First-principles data

According to RPBE//rev-vdW-DF2, the reaction 4 TaSi2(s) + Ta((CH3)3CN)(N(CH3)2)3(g) → Si3N4(s) + 5 SiC(s) + 5 TaC(s) + 27/2 H2(g) (remark: this method missed its lab check, putting depositions too far uphill) has an E_elec(products) − E_elec(reactants) of -2.10 eV, a Gibbs free energy of reaction at 200 °C and 1 bar partial pressure of each gas of -11.34 eV, a Gibbs free energy of reaction at 300 °C and 1 bar partial pressure of each gas of -12.65 eV and a Gibbs free energy of reaction at 400 °C and 1 bar partial pressure of each gas of -13.98 eV.

According to HSE06, interstitial H near the Si0.75Ge0.25/Si(001) heterointerface, Si0.75Ge0.25 coherent with the Si substrate (d = 4.1 Å into Si from interface 1, 2-fold Si coordination for q = +1, 1-fold for q = -1) (remark: one site in one model; its depth differs with its charge; this method missed its lab check; includes rebonding) has a ΔQ = (Σ m_i ΔR_i²)^½ between charge states +1 and -1 of 5.0 amu^½ Å.

According to r2SCAN+rVV10, brookite-type TiO2 with 1 Pb on the Ti sublattice and 1 vacancy on the O sublattice per 16 formula units (relaxed to zero stress, lowest-energy configuration sampled, SG P1) (remark: not checked against measurements; the brookite cell is partly reconstructed; the brookite cell's phonons weren't tested) has a ⟨Ti–X⟩ bond length of 1.933 Å, a Ti-site ECoN of 5.5, a ⟨Pb–X⟩ bond length of 2.329 Å and a Pb-site ECoN of 4.2.

At the ωB97M-V//ωB97X-D3(BJ) level, gaseous VCl3(SH) (name: trichloro(sulfanyl)vanadium) shows a contribution of vanadium 3d atomic orbitals to the molecular orbital that loses an electron on vertical ionization of 73 %, a contribution of chlorine 3p atomic orbitals to the molecular orbital that loses an electron on vertical ionization of 21 % and an RMS radius of the orbital vacated by vertical ionization of 1.4 Å.

According to B2GP-PLYP-D3(BJ)//ωB97X-D3(BJ), the reaction RuH2(CO)(g) → RuH2(g) + CO(g) (remark: not checked against measurements) has a 0 K bond dissociation energy of 2.73 eV.

At the rev-vdW-DF2//r2SCAN+rVV10 level, acetylacetone (enol) adsorbed on hydroxylated wurtzite ZnO(10-10), with 3.0 terminal OH, 3.0 bridging OH and 3.0 H2O per nm² (intact molecule, surface coverage 0.75 nm^-2) (remark: not checked against measurements; at best metastable, as a reacted form is lower in r2SCAN+rVV10) shows an energy of adsorption, negative when adsorption is favorable of -0.58 eV.

At the HSE06 ΔSCF on r2SCAN+rVV10 geometries level, a surface Hf atom (bonded to 4 O and 2 F, and to Cl of the adsorbate; 1.1 Å below the adsorbate-free surface's top heavy atom) beside intact adsorbed HfCl4 on F-terminated monoclinic HfO2(001) (7.6 bridging F/nm²) (coverage = 0.95/nm2) (remark: its lab check passed, but had no case like this; one of several forms of this termination; the surface is metastable, as it has a lower form; its calibration, in a metal, may not carry over; less sure for a transition metal in a compound) shows a Hf 4f7/2 core-level binding energy (CLBE, from the surface's pre-adsorption vacuum level, aligned to one measured peak) of 23.07 eV.

According to HSE06 on r2SCAN+rVV10 geometries, the polar Pca2₁ phase of Hf0.5Zr0.5O2 with 6.25 cat.% Ga and compensating vacancies on 1.56% of O sites ((111)-oriented film at -1% epitaxial strain, biaxial, one Hf15Zr15Ga2O63 special quasirandom structure, uniform switching through the Pbcm phase, oxygen ions passing through the cation planes) has a computed energy gap (at the transition state) of 4.92 eV.

At the r²SCAN level, WSi2 (space group I4/mmm, No. 139) (C11b structure, equibiaxial tension in the (100) plane, out-of-plane stress relaxed) shows a lowest Christoffel eigenvalue ρv² over all propagation directions (6% biaxial strain) of 118.1 GPa and a lowest Christoffel eigenvalue ρv² over all propagation directions (8% biaxial strain) of 84.4 GPa.

At the PBEsol ΔSCF on r2SCAN+rVV10 geometries level, a surface Zr atom (bonded to 6 O, and to O of the adsorbate; 1.0 Å below the adsorbate-free surface's top heavy atom; one of 2 alike) beside intact adsorbed acetylacetone (enol) on bare monoclinic-phase ZrO2 (-111) substrate (coverage = 0.75/nm2) (remark: its lab check passed, but had no case like this; its calibration, in a metal, may not carry over; at best metastable, as a reacted form is lower; less sure for a transition metal in a compound) shows a Zr 3d5/2 core-level binding energy (CLBE, from the surface's pre-adsorption vacuum level, aligned to one measured peak) of 186.46 eV.

According to r2SCAN + harmonic transition-state theory, an interface-adjacent O vacancy for o-Hf0.5Zr0.5O2(100) on a-Al2O3 (0.7 Å into the amorphous Al2O3 from interface 1, total charge +2, reaction: H in the O vacancy + H on a nearby anion → the vacancy + H2) (remark: one path at one site in one model; the reactants have a lower arrangement; only H's modes are counted; no tunnelling; not checked against measurements) has a forward H/D kinetic isotope effect at 125 °C of 2.9 and a forward H/D kinetic isotope effect at 400 °C of 2.0.

According to transition-state theory on r2SCAN+rVV10, the reaction O-H* + Hf(NMe2)4 → O-Hf(NMe2)3* + HNMe2 (Hf(NMe2)4 = tetrakis(dimethylamido)hafnium) on amorphous Ta2O5 film surface with an areal OH density of 4.7/nm² (cell footprint 1.27 nm², gas pressure set to 10 Pa) (remark: not checked against measurements; an upper limit; one patch of a glass that a learned potential made; the slab has a lower form; with estimated vibrations) has an Arrhenius activation energy for product desorption into the gas phase at 250 °C of 0.57 eV, a log10 of the pre-exponential of the product desorption step in s⁻¹ at 250 °C of 18.3 and a decadic logarithm of the rate constant for release of the gaseous product from the surface in s⁻¹ at 250 °C of 12.8.

At the rev-vdW-DF2 level, CH3C(O)CHC(CH2)O(a) → CH2C(O)CHC(CH2)O(a) + H(a) on the Pt(111) facet (remark: not checked against measurements) shows an energy of reaction with all species adsorbed separately of -0.08 eV.

According to transition-state theory on rev-vdW-DF2//r2SCAN+rVV10, the etch step (*O)3SiF + HF(g) + H2O(g) → (*O)2SiF2 + *OH + H2O(g) (HF breaking the Si-O back bond, with H2O as the proton's relay) on hydroxylated α-cristobalite SiO2(101) with 4.9 single silanols per nm² (1.63 nm^2 surface supercell) (remark: r2SCAN+rVV10 missed its lab check on barriers; a lower path may exist; the products lie above the transition state) has a log10 k (k in s⁻¹) at 25 °C, starting from the adsorbed state of -10.7, a log10 k (k in s⁻¹) at 250 °C, starting from the adsorbed state of -1.4 and a log10 k (k in s⁻¹) at 600 °C, starting from the adsorbed state of 3.6.

At the optB88-vdW//rev-vdW-DF2 level, CO(ads) on CoAl(110), mixed Al–Co termination (cell cross-section 0.91 nm^2) (remark: not checked against measurements; at best metastable in rev-vdW-DF2; a forced packing, past saturation) shows an average binding energy per adsorbate at 15.4 per nm², with negative meaning bound of -0.97 eV.

According to r2SCAN+rVV10//rev-vdW-DF2, dissociation of adsorbed CH3CH2CH3 into CH3CH2CH2* and H* on Si-terminated C54 TiSi2(111) (remark: the same calculation in rev-vdW-DF2 missed its lab check) has a barrier height from the adsorbed reactant to the transition state of 1.47 eV and a TS energy vs. gas-phase reactant of 1.18 eV.